Q: What does ωB97M-V//ωB97X-D3(BJ) give for gaseous LaCl3(NCMe) (name: (acetonitrile)trichlorolanthanum)?
A: The cation relaxation energy (E_relaxed − E_neutral geometry) is -1.17 eV and the energy of the relaxed anion relative to the anion at the neutral geometry is -0.93 eV.

Task: estimate the ωB97M-V//ωB97X-D3(BJ) result for gaseous RuOF3 (name: trifluorooxoruthenium).
Answer: cation relaxation energy (E_relaxed − E_neutral geometry) -0.38 eV

Q: What does ωB97M-V//ωB97X-D3(BJ) give for gaseous Al(vinyl) (name: vinylaluminium)?
A: The cation relaxation energy (E_relaxed − E_neutral geometry) is -0.12 eV.

Q: What does ωB97M-V//ωB97X-D3(BJ) give for gaseous Ru(allyl)2 (name: bis(allyl)ruthenium) (remark: a ground state's spin is unsure)?
A: The cation relaxation energy (E_relaxed − E_neutral geometry) is -0.53 eV.

Task: estimate the ωB97M-V//ωB97X-D3(BJ) result for gaseous GaMeBr2 (name: dibromo(methyl)gallium).
Answer: cation relaxation energy (E_relaxed − E_neutral geometry) -0.70 eV

Q: What does ωB97M-V//ωB97X-D3(BJ) give for gaseous Si(NMe2)3(OiPr) (name: tris(dimethylamino)(isopropoxy)silane)?
A: The cation relaxation energy (E_relaxed − E_neutral geometry) is -0.61 eV.

Q: What does ωB97M-V//ωB97X-D3(BJ) give for gaseous SeCl4 (name: selenium tetrachloride)?
A: The change in cation energy upon optimization from the neutral structure to loosely bound fragments is -0.67 eV and the energy of the relaxed anion relative to the anion at the neutral geometry is -1.59 eV.

Q: What does ωB97M-V//ωB97X-D3(BJ) give for gaseous GeF2I2 (name: difluorodiiodogermane)?
A: The cation relaxation energy (E_relaxed − E_neutral geometry) is -0.38 eV and the energy of the relaxed anion relative to the anion at the neutral geometry is -1.27 eV.